Calculated properties

Q: What does r²SCAN+rVV10 give for the band of the Si-O stretch of O bonded to Hf and Si (mixed with the Hf-O stretch of O bonded to Hf and Si; one mode per cell) at the reacting site before the step Hf-O-H* + Ti(OMe)4 → Hf-O-Ti(OMe)3* + MeOH (earlier: HfCl4 binds at O-H and loses Cl as HCl, then H2O replaces the grafted group's Cl with OH, releasing HCl (three times)) on α-cristobalite SiO2(101) surface with 4.9 single silanol groups per nm² (1.6 nm² cell)?
A: The average interatomic distance in the bonds that stretch is 1.608 Å, the bond-parallel Cartesian force constant k∥ between the two bonded atoms is 26.6 eV/Å² and the portion of the band attributable to the stated motion is 51 %.

Q: What does HSE06 hybrid DFT give for a B_{Al}-Ca_{Al} pair in AlN (aluminium nitride) (charge 0, spin 1/2, about Cs symmetry, nucleus: B with 3 N at 1.44 to 1.54 Å, part of the defect, 2.84 Å from the atom with the most spin)?
A: The ¹¹B nuclear quadrupole coupling eQV_zz/h is 3.42 MHz, the EFG asymmetry (Vxx − Vyy)/Vzz is 0.29, the atomic spin population (Voronoi partitioning) is -0.001 electrons and the p-orbital spin population in the atom's PAW sphere is -0.004 electrons.

Q: What does PBEsol ΔSCF on HSE06 geometries give for an added Si atom (bonded to 3 C at 1.88 to 1.95 Å and 1 Si at 2.58 Å; 2.6 Å into the 4H-SiC from the interface) at Si on C's site (charge +2; 2.6 Å into the 4H-SiC from the interface) in a stack of SiO2 layer on the 4H-SiC(11-20) surface (remark: atoms' shifts narrowly missed their lab check; one small model of the interface; includes a wider rearrangement of the stack; atoms move off their sites; the frozen core made Si's shifts 12% too large in test molecules; not converged with the cell's size)?
A: The Si 2p XPS peak shift toward higher binding energy relative to the mean line inside defect-free 4H-SiC is 0.41 eV and the initial-state component of the Si 2p binding-energy shift, referenced to the average peak position inside pristine 4H-SiC is 0.83 eV.

Task: estimate the r²SCAN+rVV10//rev-vdW-DF2 result for the reaction BH3* → BH2* + H* on Ru(0001) precovered with 11.8 F per nm² (1.02 nm² cell) (remark: not checked against measurements).
Answer: reaction energy at infinite separation of the adsorbed species 0.49 eV

Task: estimate the HSE06 on r²SCAN geometries result for Ga interstitial in a-Al3O3N (Fermi level at mid-gap) (remark: not checked against measurements; a learned potential made the glass).
Answer: stable charge state q 1 e

Q: What does r2SCAN meta-GGA give for a Ga atom (neighbours O at 1.84, 1.87, 1.88 and 1.88 Å; nearest metal Zn at 2.87 Å; 2.49 Å from the defect) at interstitial H (charge +1; as a hydroxyl; nearest metals Zn at 2.3 Å, Zn at 2.4 Å, Ga at 2.5 Å, Zn at 2.8 Å and Zn at 3.0 Å) in amorphous Ga-Zn oxide (Ga:Zn = 1:2) (remark: not checked against measurements; a learned potential made the glass; without the cell's charged background, about 0.2 eV higher per unit of positive charge; with the core hole its sign may differ)?
A: The initial-state Ga 1s binding energy relative to the average for gallium in the defect-free film is 0.35 eV and the Ga 1s binding energy shift in the initial-state approximation, relative to the same atom without the defect is -0.14 eV.

Task: estimate the binary-encounter-Bethe (BEB) theory on G0W0 levels//ωB97X-D3(BJ) result for gaseous NHMe (name: methylaminyl radical) (remark: not checked against measurements).
Answer: electron-impact ionisation rate coefficient for Maxwellian electrons at kT = 2 eV 8.5e-17 m³/s, electron-impact ionisation rate coefficient for Maxwellian electrons at kT = 3 eV 8e-16 m³/s, electron-impact ionisation rate coefficient for Maxwellian electrons at kT = 5 eV 5.9e-15 m³/s and electron-impact ionisation rate coefficient for Maxwellian electrons at kT = 10 eV 3.4e-14 m³/s

Task: estimate the r²SCAN+rVV10 result for a single adsorbed aluminum atom on (110)-oriented copper strained 1.5% in biaxial tension (remark: not checked against measurements).
Answer: adatom migration barrier for hopping in the most favorable direction 0.197 eV, Ed (hopping, second easiest direction) 1.133 eV and adatom–surface atom exchange barrier, Eex 0.222 eV

Q: What does RPBE//rev-vdW-DF2 give for SiI3OC(CH3)(CHC(CH3)(O)) adsorbed on Ni/Si-terminated NiSi(010) (axes b < a < c) (remark: the same calculation in rev-vdW-DF2 missed its lab check; a lower, chelated state may have been missed; may include a sideways shift of the top layer, which this method favours)?
A: The E_ads (negative if bound) is -0.36 eV and the formation energy, gas references CH4, H2O, SiH4, HI and H2 is 4.08 eV.

Q: What does PBEsol (partly with r²SCAN force constants) + T-matrix give for Ni on Al's site in α-Al2O3 in R-3c (charge -1, 2 unpaired electrons) (remark: not checked against measurements; the defect's scattering is probably a little low; a charged defect's resonance can depend on the cell's size; leaves out scattering by the defect's spin or reorientation)?
A: The lowest resonance frequency in phonon scattering from the phase shifts, including broad resonances is 7.2 THz.

Task: estimate the BEEF-vdW on rescaled rev-vdW-DF2 geometries result for inward diffusion of B at the Si-terminated (021) facet of C49-TiSi2 (axes a < c < b, 1.2 B atoms/nm², from its most stable site on the surface to that up to 2.37 Å deep) (remark: not checked against measurements; the real surface would probably be partly covered by its own adatoms; the saddle leads to a state with a displaced host atom).
Answer: Ea (overall, without ZPE) 1.46 eV

Q: What does r2SCAN meta-GGA give for O at a vacancy trap on the W sublattice of WN (tungsten mononitride) in No. 221 (O next to 3 W, host N displaced off the lattice sites, including the vacancy's formation, O taken from O2 gas, removed W referred to the pure element) (remark: not checked against measurements)?
A: The solution energy E_sol excluding zero-point energy is -0.42 eV and the dissolution energy including zero-point vibrational energy is -0.39 eV.

Task: estimate the ωB97M-V/SMD//B3LYP-D4 result for aqueous Si–Si bond cleavage in Si(SiH3)2F-SiH3 (a cluster model of silicon) by H2O with the assistance of NH3 (3 further explicit waters, etchant at 1 mol/L, associative path) (remark: this method missed its lab check).
Answer: gas-phase electronic energy component of the Gibbs free energy of activation at 25 °C 25.1 kJ/mol, continuum solvation contribution to the Gibbs energy of activation at 25 °C -46.3 kJ/mol, ΔZPE‡ at 25 °C 9.1 kJ/mol, thermal contribution to the activation enthalpy (excluding zero-point energy) at 25 °C -1.8 kJ/mol and entropy correction (-TΔS) to the Gibbs activation energy at 25 °C 59.7 kJ/mol

Q: What does r²SCAN+rVV10 give for an individual titanium adatom on the surface of monolayer 1T-ZrS2 (remark: this method missed its lab check on barriers; may depend on the cell and k-mesh)?
A: The adatom migration barrier for hopping in the most favorable direction is 1.142 eV.

Q: What does RPBE on r²SCAN+rVV10 geometries give for one V atom on a substrate-free 1H-MoTe2 single layer with an isolated Te vacancy in the upper atomic plane of Te (remark: the same calculation in r2SCAN+rVV10 missed its lab check)?
A: The binding strength at the deepest site, measured from the isolated atom (positive if bound) is 4.00 eV and the relative energy of the deepest site (zero: adatom on pristine sheet) is -2.53 eV.

Task: estimate the r2SCAN meta-GGA result for P-site-doped GaP (F-43m) with 7.7×10²⁰ Te atoms per cm³ (3.12% of that sublattice) (periodic array of neutral dopants, at the undoped r2SCAN lattice, no spin-orbit coupling) (remark: not checked against measurements).
Answer: band velocity renormalization v/v_undoped at the Fermi surface (corrected for Brillouin-zone folding) 1.01, retained spectral weight (unfolded band, Fermi surface) 92 %, Te character of the band at the Fermi surface 2.6 % and contribution of the replaced host atom to the band at the Fermi surface before doping 1.2 %

Q: What does r2SCAN meta-GGA give for an O atom (bonded to 1 In and 2 Ga; 2.60 Å from the defect) at interstitial H (charge -1; as H on metal; nearest metals In at 1.8 Å, In at 2.0 Å, Ga at 2.8 Å, Ga at 2.8 Å and In at 3.2 Å) in amorphous In-Ga-O with In:Ga = 1:5 (remark: not checked against measurements; a learned potential made the glass; usually not the lowest form at this charge; includes a lasting rearrangement of the glass; without the cell's charged background, about 0.2 eV higher per unit of positive charge; with the core hole its sign may differ)?
A: The initial-state O 1s binding energy relative to the average for oxygen in the defect-free film is 0.11 eV and the O 1s binding energy shift in the initial-state approximation, relative to the same atom without the defect is 0.11 eV.

Task: estimate the HSE06 hybrid DFT result for Al2SiO5/GaN(0001) interface with a nearby nitrogen vacancy (4.1 Å into the GaN from interface 1, the Ga face, (0001), of GaN against Al2SiO5, at a site bonded to 4 Ga) (remark: one site in one model; this method missed its lab check).
Answer: effective U for charge state +2 -0.07 eV, effective U for charge state +1 2.57 eV and effective U for charge state 0 0.10 eV

Q: What does HSE06 hybrid DFT give for a C_{O}-Mg_{Hf} pair in monoclinic hafnium dioxide (charge +1, spin 1/2, on the O site with 3 Hf at a mean 2.08 Å, about C1 symmetry, nucleus: O with 4 Hf at 2.12 to 2.27 Å and 1 O at 2.42 Å, 2.47 Å from the atom with the most spin)?
A: The p-orbital spin population in the atom's PAW sphere is 0.011 electrons.

Task: estimate the rev-vdW-DF2 result for an AlCl3F adsorbate on Al-terminated Al3Ta(110) bearing 8.6 F atoms nm⁻² (1.4 nm² cell) (remark: the surface itself rearranges; an adsorbed state may be short-lived).
Answer: shortest interfacial Cl–Al bond, adsorbate Cl to surface Al 2.37 Å, shortest interfacial F–Al bond, adsorbate F to surface Al 1.83 Å, longest Al-Cl bond length in the adsorbate 2.26 Å and intra-adsorbate Al–F bond length 1.79 Å

Task: estimate the HSE06 hybrid DFT result for the cross-layer Cl_SeV_Se complex in suspended monolayer 2H-MoSe2 (remark: a lower bound, as the guest's own compounds aren't counted; not checked against measurements).
Answer: formation energy of the neutral defect under Mo-rich conditions, with μ_Cl referenced to Cl2 gas 0.84 eV and formation energy of the neutral defect under Se-rich conditions, with μ_Cl referenced to Cl2 gas 3.15 eV

Q: What does r²SCAN + T-matrix and Boltzmann transport give for a Na_{Ga} center in GaN (gallium(III) nitride) (charge +1, 3 unpaired electrons, no free-carrier scattering, 1e20 defects/cm³, averaged over directions) (remark: this method missed its lab check on dopants that give free carriers; the defect's scattering is probably a little low; leaves out scattering by the defect's spin or reorientation; the change in the bonds probably reaches beyond the atoms calculated; sensitive to a small gap between the defect's levels)?
A: The lattice thermal conductivity at 300 K with defect scattering from force-constant changes only is 75.3 W/(m·K).

Task: estimate the optB88-vdW on rev-vdW-DF2 geometries result for an ordered monolayer of the thiol C2H6S (R-SH → RS* + ½ H2, R = ethyl) on clean Ir(111) (3.93 molecules per nm², 1 per cell) (remark: this kind of calculation missed its lab check; such changes were mostly too negative; noisy by about 0.05 eV).
Answer: Φ_coated − Φ_uncoated -1.96 eV

Q: What does rev-vdW-DF2 give for W_Hf paired with an adjacent V_S in unsupported monolayer 1T-HfS2 (remark: an unsure charge correction; such values missed their lab check)?
A: The (−1/−2) CTL above the VBM is 1.75 eV, the (−1/−2) CTL below the CBM is -0.53 eV and the charge-state transition energy E(-1/-2) on the absolute vacuum scale is -4.77 eV.